Computed values

r²SCAN gives a solute Ag atom at the [001] symmetric tilt CSL boundary Σ17(410) in fcc Cu (substitutional at the most open Cu site, one solute per 0.79 nm²) (remark: this method missed its lab check) a segregation energy from substitutional solution in bulk copper (negative when the solute is bound) of -0.87 eV.
RPBE predicts that Mn at the coincidence interface of Cu(111) with C-terminated 3C-SiC(-1-1-1) (one solute atom per 0.72 nm², matched at 13:9 surface cells, rotated by 13.9°, SiC strained by -1.4% and -1.4%) (remark: not checked against measurements; an idealized interface, with no sites tried inside the SiC) has a lowest segregation energy, referenced to a substitutional site in bulk Cu (negative values favour segregation) of -0.61 eV.
r²SCAN gives Au at the coincidence interface of Cu(111) with Ru(0001) (substituting for Cu 1.1 Å from the interface plane, one solute atom per 0.72 nm², matched at 13:12 surface cells, rotated by 16.1°, Ru strained by -2.7% and -2.7%) (remark: not checked against measurements; an idealized interface, with no sites tried inside the Ru) a segregation energy from substitutional solution in bulk copper (negative when the solute is bound) of 0.06 eV.
RPBE gives S solute at the CSL-matched Cu(111)‖Ti(0001) interface (Γ = 1/0.66 atoms/nm², 4:3 interface supercell, twisted by 30°, Ti lattice strained -0.6% and -0.6%) (remark: not checked against measurements; an idealized interface, with no sites tried inside the Ti) a lowest segregation energy, referenced to a substitutional site in bulk Cu (negative values favour segregation) of -1.26 eV.
r²SCAN predicts that S segregated to the coincidence interface between Cu(001) and TiN(001) (substitutional at the most loosely packed Cu site, 0.83 nm² per solute, 13:9 supercell matching, rotation 33.7°, in-plane strain in TiN of 1.5% and 1.5%) (remark: not checked against measurements; an idealized interface, with no sites tried inside the TiN; the solute relaxes over 1 Å off that site) has a segregation energy from substitutional solution in bulk copper (negative when the solute is bound) of -0.89 eV.
r²SCAN predicts that In at the coincidence interface of Cu(111) with β-Si3N4(0001) (substituting on the most open Cu site, one solute atom per 0.50 nm², matched at 9:1 surface cells, rotated by 0°, Si3N4 strained by -0.3% and -0.3%) (remark: not checked against measurements; an idealized interface, with no sites tried inside the Si3N4) has a segregation energy from substitutional solution in bulk copper (negative when the solute is bound) of -0.41 eV.
RPBE gives zirconium at the coincidence interface joining the (111) face of copper to the tantalum-terminated (0001) face of trigonal Ta2N (Γ = 1/0.72 atoms/nm², 13:9 interface supercell, twisted by 13.9°, Ta2N lattice strained -1.2% and -1.2%) (remark: not checked against measurements; an idealized interface, with no sites tried inside the Ta2N) a lowest segregation energy, referenced to a substitutional site in bulk Cu (negative values favour segregation) of -0.42 eV.
GGA-PBEsol predicts that magnesium at the coincidence-lattice interface of copper (111) with the nitrogen-terminated (0001) face of WC-type TaN (Γ = 1/0.66 atoms/nm², 4:3 interface supercell, twisted by 30°, TaN lattice strained -0.6% and -0.6%) (remark: not checked against measurements; an idealized interface, with no sites tried inside the TaN) has a lowest segregation energy, referenced to a substitutional site in bulk Cu (negative values favour segregation) of -1.09 eV.
RPBE predicts that Zn at the coincidence interface of Cu(111) with O-terminated α-quartz SiO2(0001) (one solute atom per 0.66 nm², matched at 4:1 surface cells, rotated by 0°, SiO2 strained by 2.8% and 2.8%) (remark: not checked against measurements; an idealized interface, with no sites tried inside the SiO2) has a lowest segregation energy, referenced to a substitutional site in bulk Cu (negative values favour segregation) of -0.22 eV.
r²SCAN gives Sn at the coincidence interface of Cu(111) with Al-terminated α-Al2O3(0001) (substituting on the most compressed Cu site, one solute atom per 0.72 nm², matched at 13:4 surface cells, rotated by 13.9°, Al2O3 strained by -4.2% and -4.2%) (remark: not checked against measurements; an idealized interface, with no sites tried inside the Al2O3; the cell's two interfaces act on each other across the thin layer) a segregation energy from substitutional solution in bulk copper (negative when the solute is bound) of 0.01 eV.
r²SCAN predicts that S at the coincidence boundary between Cu (111) and hexagonal wurtzite AlN (000-1) terminated by N (most stable interstitial site, solute density one per 0.72 nm², cells matched 13:9 at the surfaces, in-plane twist 13.9°, AlN strains -2.2% and -2.2%) (remark: not checked against measurements; an idealized interface, with no sites tried inside the AlN) has a segregation energy from substitutional solution in bulk copper (negative when the solute is bound) of -0.68 eV.